Calculated properties

r2SCAN meta-GGA gives the Si vacancy on Si-terminated C40 NbSi2(10-10) (top atoms shifted to the lowest form found in the cut's own cell) (remark: not checked against measurements) a Vineyard prefactor for hopping across [010] of 100 THz and a ν_imag at the saddle point (magnitude), across [010] of 4.2 THz.
r2SCAN meta-GGA gives Ir_ad on fcc Ir(311) (bulk-terminated surface) (remark: not checked against measurements; uses lower magnetic states in which it wasn't relaxed) a Vineyard frequency prefactor, hop along [01̄1] of 6.9 THz and an unstable-mode frequency at the saddle point, [01̄1] hop (magnitude) of 1.8 THz.
r2SCAN meta-GGA gives the Ni adatom on Si-terminated fluorite NiSi2(111) (ideal cut, lowest-energy termination) (remark: not checked against measurements; a lower path may exist; this ideal face wouldn't be stable in equilibrium) a ν* (Vineyard) of 14 THz and an imaginary-mode frequency magnitude ν_i at the TS of 1.9 THz.
r2SCAN meta-GGA gives the Au adatom on Al/Au-terminated fluorite AuAl2(110) (ideal cut) (remark: not checked against measurements; may depend on the cell's size; this ideal face wouldn't be stable in equilibrium) a Vineyard frequency prefactor, hop along [1̄10] of 0.36 THz and an unstable-mode frequency at the saddle point, [1̄10] hop (magnitude) of 0.2 THz.
r2SCAN meta-GGA gives adsorbed atomic W on the W(111) surface (bcc phase) (bulk-terminated surface) (remark: not checked against measurements; this ideal face wouldn't be stable in equilibrium) a ν* (Vineyard) of 60 THz and an imaginary-mode frequency magnitude ν_i at the TS of 2.1 THz.
r2SCAN meta-GGA gives the Y adatom on Al-terminated D019 Al3Y(10-11) (ideal cut, lowest-energy termination) (remark: not checked against measurements; its lowest form is Y on Al's site plus Al adatom; uses lower magnetic states in which it wasn't relaxed; this ideal face wouldn't be stable in equilibrium) a Vineyard frequency prefactor, hop along [010] of 6.8 THz and an unstable-mode frequency at the saddle point, [010] hop (magnitude) of 1.0 THz.
r2SCAN meta-GGA predicts that the Pd adatom on the Pd-terminated (101̄1) surface of Fe₂P-type Pd₂Si (unreconstructed surface, lowest-energy termination) (remark: not checked against measurements; the vibrations may not be converged with the k-points; the crystal distorts easily, so it may depend on the cell; may be far off, as the crystal is nearly unstable; the path runs obliquely to this direction) has a Vineyard frequency prefactor, hop along [010] of 1.1 THz.
r2SCAN meta-GGA gives an adsorbed Si atom on C40 TaSi₂(101̄1) with Si termination (most stable of the surface-atom displacements tried in the original surface cell) (remark: not checked against measurements) a Vineyard frequency prefactor, hop along [010] of 4.4 THz and an unstable-mode frequency at the saddle point, [010] hop (magnitude) of 4.9 THz.
r2SCAN meta-GGA gives the Al adatom on fcc Al(311) (ideal cut) (remark: not checked against measurements; a lower path may exist; no saddle was resolved above the path's highest minimum; the saddle point is unconfirmed) a Vineyard prefactor for hopping across [01̄1] of 11 THz and a ν_imag at the saddle point (magnitude), across [01̄1] of 2.5 THz.
r2SCAN meta-GGA predicts that a vacant Al site on the Al–Au-terminated (101̄) surface of the P21/m phase of AuAl (ideal truncation of the bulk, most favorable termination, lattice angle β = 92°) (remark: not checked against measurements; a lower path may exist; a lower form of the defect may exist; may depend on the cell's size; this ideal face wouldn't be stable in equilibrium) has a Vineyard frequency prefactor, hop along [010] of 2.0 THz and an unstable-mode frequency at the saddle point, [010] hop (magnitude) of 1.1 THz.
r2SCAN meta-GGA gives the Al adatom on Al/Lu-terminated C15 Al2Lu(110) (ideal cut, lowest-energy termination) (remark: not checked against measurements; a lower path may exist; uses lower magnetic states in which it wasn't relaxed; a lower electronic state may exist; this ideal face wouldn't be stable in equilibrium) a Vineyard prefactor for hopping across [1̄10] of 24 THz and a ν_imag at the saddle point (magnitude), across [1̄10] of 3.1 THz.
r2SCAN meta-GGA gives the Cu vacancy on Al-terminated C2/m CuAl(110) (ideal truncation of the bulk, most favorable termination, lattice angle β = 125°) (remark: not checked against measurements; its lowest form is Al vacancy plus Al on Cu's site; a lower path may exist; a lower form of the defect may exist; may depend on the cell's size; this ideal face wouldn't be stable in equilibrium; the path runs obliquely to this direction) a Vineyard frequency prefactor, hop along [11̄0] of 110 THz and an unstable-mode frequency at the saddle point, [11̄0] hop (magnitude) of 1.0 THz.
r2SCAN meta-GGA gives a single iridium atom adsorbed on the silicon-terminated (011) face of IrSi in the MnP structure (unreconstructed surface, lowest-energy termination) (remark: not checked against measurements; the perfect crystal would probably distort at 0 K; a lower path may exist; uses lower magnetic states in which it wasn't relaxed; the crystal distorts easily, so it may depend on the cell) a Vineyard frequency prefactor, hop along [100] of 46 THz and an unstable-mode frequency at the saddle point, [100] hop (magnitude) of 4.3 THz.
r2SCAN meta-GGA gives the Al vacancy on Al/Cu-terminated D513 Cu2Al3(10-10) (ideal cut, lowest-energy termination) (remark: not checked against measurements; its lowest form is Cu vacancy plus Cu on Al's site; a lower form of the defect may exist; this ideal face wouldn't be stable in equilibrium) a Vineyard prefactor for hopping across [010] of 490 THz and a ν_imag at the saddle point (magnitude), across [010] of 2.1 THz.
r2SCAN meta-GGA gives the Lu vacancy on the Lu/Si-terminated (001) surface of CrB-type LuSi (bulk-terminated surface) (remark: not checked against measurements; a lower path may exist; this ideal face wouldn't be stable in equilibrium) a Vineyard prefactor for hopping across [100] of 11 THz and a ν_imag at the saddle point (magnitude), across [100] of 1.2 THz.
r2SCAN meta-GGA predicts that an adatom of aluminum on the C15 Al₂Sc(111) surface with aluminum as the outermost layer (unreconstructed surface, lowest-energy termination) (remark: not checked against measurements; uses lower magnetic states in which it wasn't relaxed) has a ν* (Vineyard) of 3.3 THz and an imaginary-mode frequency magnitude ν_i at the TS of 1.7 THz.